DFT results

| Formula | Symmetry | System | Method | Remark | Core-level O 1s binding-energy shift (relative to the same site in the perfect crystal) [eV] | Core-level O 1s binding-energy shift (relative to the mean over O's sites in the perfect crystal) [eV] |
|---|---|---|---|---|---|---|
| IGZO (InGaZnO₄) | P2/m, #10 | lithium-for-zinc substitution (Li_Zn), Ga and Zn ordered in rows, charge -1, atom: O with 2 Ga at 1.87 Å, 1 Li at 2.02 Å and 1 Zn at 2.25 Å, 2.0 Å from the defect | PBEsol ΔSCF on r²SCAN geometries | such values missed their lab check | -0.75 | -0.48 |